NbTa2HfN4 (space group P-6m2)
functional: TPSS
electronic density of states near the Fermi level (within about 0.4 eV): 0.227 states/eV per atom

Zn2SnGeN4 (space group Pc)
functional: GGA-PBE
volume: 13.0 Å³/atom

NbRu2Al (space group Fm-3m), neutral Ru vacancy, 32-atom cell
functional: GGA-PBEsol
electronic density of states near the Fermi level (within about 0.4 eV): 0.287 states/eV per atom

AgAl3 (space group C2/m), (001) surface, 14.4 Å film
functional: GGA-PBE
remark: doubtful: it includes the strain energy of another functional's geometry
specific surface energy: 0.95 J m⁻²

Cu2Sb-type MnAlGe (space group P4/nmm), (100) surface, 5.8 Å film
functional: SevenNet-l3i5 (machine-learned potential)
specific surface energy: 1.27 J m⁻²

Al2PAs (space group Pmn21)
functional: MACE-MPA-0 (machine-learned potential)
ΔE_f: -0.56 eV/atom

RuS2 (space group Pnnm), (001)-oriented surface, 3.6 Å film
functional: GGA-PBE
calculated E_g: 0.00 eV
experiment: RuS2 (pyrite, Pa-3): band gap = 1.25 eV (n-type)

ordered In0.5Al0.5Sb (space group P-4m2), tellurium substituting for antimony, 1 in 16
functional: LAK
remark: doubtful: it includes the strain energy of another functional's geometry
ΔE_sub: 0.56 eV

ordered Cd0.75Zn0.25Se (space group P3m1), (11-20)-oriented surface, 10.5 Å film
functional: GGA-PBEsol
ionization potential (IP): 5.74 eV

beta-Ag2Te (space group P2_1/c), (010)-oriented surface, 8.8 Å film
functional: revPBE
remark: doubtful: it includes the strain energy of another functional's geometry
specific surface energy: 0.16 J m⁻²

CuAgO (space group P4_322), (100)-oriented surface, 4.4 Å film
functional: GGA-PBEsol
average nearest-neighbor distance: 1.903 angstrom
film thickness (nucleus to nucleus): 3.920 angstrom
shortest nearest-neighbor distance: 1.758 angstrom

NiSi2 (space group Fm-3m), (111)-oriented surface, 12.4 Å film
functional: GGA-PBEsol
electronic density of states near the Fermi level (within about 0.2 eV): 0.306 states/eV per atom